Computed values

## gas-phase ion-pair formation e⁻ + Ir(EtCp)(cod) → Ir(cod)⁺ + EtCp⁻ + e⁻, cod: 1,5-cyclooctadiene
B2GP-PLYP-D3(BJ)//ωB97X-D3(BJ) results
remark: not checked against measurements
thermochemical onset at 0 K: 9.35 eV

## reaction AlH(iPr-amd)* → AlH* + iPr-amd* on Co(0001), iPr-amd: N,N'-diisopropylacetamidinate
r2SCAN+rVV10//rev-vdW-DF2 results
remark: the same calculation in rev-vdW-DF2 missed its lab check; its magnetic state may differ from rev-vdW-DF2's
reaction barrier measured from the adsorbed reactant: 0.31 eV

## a-In–Ga–Zn–O with cation ratio In:Ga:Zn = 1:2:1, In atom (with a share of the trapped electrons; neighbours O at 2.08, 2.17, 2.34 and 2.34 Å; nearest metal In at 2.73 Å; 3.35 Å from the defect) at an O vacancy holding one H (charge -1; as H on metal; the missing O was bonded to 1 Ga and 3 Zn; nearest metals Zn at 1.7 Å, Zn at 1.8 Å, Zn at 2.3 Å, Ga at 2.8 Å and In at 3.5 Å)
HSE06 on r2SCAN geometries results
remark: such values missed their lab check, which had only other elements; a learned potential made the glass; metals trap two of the electrons, and in HSE06 such forms are almost never as stable as charge +1
C_Q (e²qQ/h) of ¹¹⁵In: -343 MHz
EFG asymmetry parameter η: 0.47

## aqueous cleavage of the Si-N bond of Si(OH)2-NH in the ring Si(OH)2NH(SiH2NH)2 (a cluster model of silicon nitride) by F⁻, 3 further explicit waters, etchant at 1 mol/L, associative path
r2SCAN-D4/SMD//B3LYP-D4 results
remark: this method missed its lab check
reactant-complex free energy at 25 °C, referenced to the free reactants: 14.4 kJ mol⁻¹
ΔG_TS1 relative to the sum of the isolated reactants (Si–F bond making, T = 25 °C): 42.6 kJ mol⁻¹
relative free energy ΔG of the adduct IM1 at 25 °C (separated reactants taken as zero): 39.7 kJ mol⁻¹
ΔG of TS2 vs. separated reactants (H transfer, 25 °C): 52.7 kJ mol⁻¹
Gibbs free energy of the second intermediate (adduct) relative to the separated reactants at 25 °C: 50.5 kJ mol⁻¹
G(product complex) − G(separated reactants) at 25 °C: -20.0 kJ mol⁻¹

## amorphous Al₂O₃ with 7.2 OH/nm², reaction [C4H9O3P]H* + MoF6 → [C4H9O3P]MoF5* + HF at a full inhibitor layer of butylphosphonic acid (bound by BuPO3H2 + OH* → PC4H10O3* + H2O; 5.4 per nm²), less one molecule per cell,, 1.11 nm² cell
HSE06-D3(BJ)//r2SCAN+rVV10 results
remark: not checked against measurements; one patch of a glass that a learned potential made; the reference layer relaxed to a lower form; the slab has a lower form
ΔE, separated reactants → separated products: -0.53 eV

## gaseous AlH2(MeCp), 10 Pa in 100 Pa of N2
unimolecular rate theory on ωB97M-V//PBE0-D3(BJ) results
remark: this method missed its lab check on main-group rates
decadic logarithm of the maximum total rate coefficient for single-step unimolecular decomposition in s⁻¹ at 100 °C: -15.3
decadic logarithm of the maximum total rate coefficient for single-step unimolecular decomposition in s⁻¹ at 200 °C: -9.3
decadic logarithm of the maximum total rate coefficient for single-step unimolecular decomposition in s⁻¹ at 300 °C: -5.3
decadic logarithm of the maximum total rate coefficient for single-step unimolecular decomposition in s⁻¹ at 400 °C: -2.6
temperature at which the upper bound on the total single-step unimolecular decomposition rate constant reaches 0.01 s⁻¹: 425 °C

## regular Ga-O bonding site near the all-amorphous interface of HfO₂ on InGaZn₄O₇, 2.1 Å into the amorphous InGaZn4O7 from interface 1, total charge 0, reaction: Ga-O + H2 → Ga-H + H-O
r2SCAN+rVV10 results
remark: one path at one site in one model; the products have a lower arrangement; not checked against measurements
final-state energy relative to the isolated neutral site and gas-phase H₂: 0.92 eV

## pseudomorphic Nb overlayer on clean cubic TaN(100)
r2SCAN+rVV10 results
remark: this method missed its lab check on wetting; depends on the slab's thickness, as the crystal is unstable; a soft, vacancy-free slab, unlike the real crystal; the slab's layers can slide, which moves energies by 0.2 eV
formation energy per atom of monolayer 1 relative to the unstrained bulk metal (negative = wetting): 0.32 eV
incremental formation energy per atom of layer 2 vs. unstrained bulk metal: 0.01 eV
Δγ for the first monolayer, bulk-metal reference: 0.53 J/m²
monolayer binding energy per adatom, relative to atoms in vacuum, for the first ML (> 0 if bound): 6.44 eV

## the reaction Rh(CH3CH(CH2)CH3)Cl2* → Rh(CH3C(CH2)CH3)Cl2* + H* on Al/Rh-terminated RhAl(110)
RPBE//rev-vdW-DF2 results
remark: this method puts whole depositions too far uphill
ΔE_r (each adsorbed species calculated separately): -0.10 eV

## substitutional nitrogen impurity (N_O) in an amorphous oxide of In and Zn in the atomic ratio 2:1
DFT-r2SCAN results
remark: a learned potential made the glass; not checked against measurements, and a related check on crystals missed; a single hole may be bound too weakly
standard deviation over sites of the effective correlation energy U: 0.54 eV

## process MoF₅Cl(g) + e⁻ → MoF₅(g) + Cl⁺(g) + 2e⁻
CCSD(T)//ωB97X-D3(BJ) results
remark: not checked against measurements; some of this molecule's thresholds have a large triples correction
thermochemical onset at 0 K: 14.93 eV

## H2O/2OH defect from one additional water molecule in amorphous In-Ga-Zn-O (cation composition 2:1:3), at a site beside a void where it rests at charge 0 as two hydroxyls, with O bonded to Zn at 1.97 Å, Zn at 2.08 Å, In at 2.26 Å, and O bonded to Ga at 1.84 Å, Zn at 2.04 Å
DFT-HSE06 results
remark: a learned potential made the glass; not checked against measurements, and a related check on crystals missed; one site in one model
energy of the hydroxyl pair with respect to the undissociated molecule: -0.25 eV